Simulation summary

According to rSCAN, In₂AlGaP₄ (indium aluminum gallium phosphide) [Cm] has a formation energy referenced to the P3m1 phases of InGaP₂ and InAlP₂ of 0.629 meV/atom.